DFT results

We ran LDA on Ta4HfNbC6 [Cmmm, orthorhombic] (remark: doubtful: it includes the strain energy of another functional's geometry) and found that its mixing enthalpy with respect to I4/mmm Ta2NbC3 and I4/mmm Ta2HfC3 is 1.893 meV per atom.